First-principles data

Task: estimate the PBEsol on HSE06 geometries result for Mg at the B position neighboring the N vacancy (Mg_B–V_N) in BN (F-43m) (charge +1, spin 1/2, about C3v symmetry, nucleus: Mg with 3 N at 1.91 Å, part of the defect, 2.48 Å from the atom with the most spin).
Answer: quadrupole coupling eQVzz/h of ²⁵Mg 5.85 MHz and net spin on the atom (in its Voronoi cell) 0.143 electrons